Simulation summary

At the SevenNet-0 (machine-learned potential) level, V_{Mg}^{0} (next to 2 Ag, 5 La, 4 Mg and 1 Rh) in Mg4La2RhAg (Amm2) (vs. pure elements, 32 atoms/cell) shows a defect formation energy of 1.04 eV.

According to HSE06, V_{Nb}^{0} in Nb3Zn (Pm-3n) (32-atom cell, Zn-rich growth conditions) (remark: doubtful: it includes the strain energy of another functional's geometry) has a defect formation energy of 2.02 eV.

At the r2SCAN+rVV10 level, V_{Si}^{0} in HfGeSi2O8 (Immm) (vs. pure elements, 48 atoms/cell) (remark: doubtful: it includes the strain energy of another functional's geometry) shows a defect formation energy of 13.79 eV.

According to r2SCAN+D3(BJ)+SOC, F_{i}^{0} in YScGa2N4 (P2/m) (vs. pure elements, 32 atoms/cell) has a defect formation energy of -0.47 eV.

At the r2SCAN+SOC level, V_{Sb}^{0} (next to 4 In) in ordered In0.75Ga0.25P0.25Sb0.75 (R3m) (vs. pure elements, 32 atoms/cell) (remark: doubtful: it includes the strain energy of another functional's geometry) shows a defect formation energy of 2.36 eV.

According to LDA, a neutral As vacancy in MoPAs (C2/m) (36-atom cell, from the pure elements) (remark: doubtful: it includes the strain energy of another functional's geometry) has a defect formation energy of 2.51 eV.

At the r²SCAN level, V_{Te}^{0} in ordered Cd0.75Zn0.25Se0.75Te0.25 (R3m) (vs. pure elements, 32 atoms/cell) shows a defect formation energy of 2.47 eV.

At the GGA-PBEsol level, V_{Ge}^{0} (next to 2 Co, 2 Ge, 2 Ni and 5 Si) in ordered CoNiSi1.5Ge2.5 (Cm) (vs. pure elements, 36 atoms/cell) shows a defect formation energy of 1.64 eV.

At the PET-OMat-S (machine-learned potential) level, a neutral La vacancy (site 1 of 3) in SrLa3Au4 (P4/mmm) (32-atom cell, from the pure elements) shows a defect formation energy of 1.43 eV.

According to mBEEF, Hg_{i}^{0} in ordered Cd0.2Hg0.2Zn0.6Te (Cm) (vs. pure elements, 30 atoms/cell) (remark: doubtful: it includes the strain energy of another functional's geometry) has a defect formation energy of 1.71 eV.

According to vdW-DF3-opt2, V_{Au}^{0} in Ba2AuCu (Amm2) (vs. pure elements, 24 atoms/cell) (remark: doubtful: it includes the strain energy of another functional's geometry) has a defect formation energy of 1.78 eV.

According to SevenNet-l3i5 (machine-learned potential), P_{Fe}^{0} in Ta4FeP (P4/mcc) (vs. pure elements, 24 atoms/cell) has a defect formation energy of -1.89 eV.

According to HSE06, N_{i}^{0} in ZrPd14Bi (P4/mmm) (vs. pure elements, 32 atoms/cell) (remark: doubtful: it includes the strain energy of another functional's geometry) has a defect formation energy of 2.07 eV.

According to vdW-DF-cx, V_{Ni}^{0} (next to 4 Fe, 4 Mn and 4 Ni) in MnFe3Ni4 (P2/m) (vs. pure elements, 32 atoms/cell) (remark: doubtful: it includes the strain energy of another functional's geometry) has a defect formation energy of 2.24 eV.

At the MACE-MPA-0 (machine-learned potential) level, Ag_{Al}^{0} in Ag6Al (R-3) (28-atom cell, Al-rich growth conditions) shows a defect formation energy of 0.31 eV.

According to r²SCAN, C_{i}^{0} in Ti8AlC4 (C2/m) (vs. pure elements, 26 atoms/cell) has a defect formation energy of -0.91 eV.